Computed values

With LAK on r2SCAN geometries, we obtain for an H atom (neighbours Ga at 1.69 Å (which has 4 O), Ga at 1.88 Å (4 O); nearest O at 2.39 and 2.42 Å) at an O vacancy holding one H (charge +1; as H on metal; the missing O was bonded to 4 Ga; nearest metals Ga at 1.9 Å, Ga at 2.1 Å, Ga at 2.5 Å, Ga at 2.7 Å and Ga at 3.0 Å) in amorphous ternary oxide containing indium and gallium in a mole ratio of 1 to 5 (remark: such values missed their lab check, which had only other elements; a learned potential made the glass; the structure isn't a minimum in HSE06; includes a lasting rearrangement of the glass) a NQCC C_Q for ²H of 0.043 MHz and a quadrupole asymmetry parameter η of 0.86.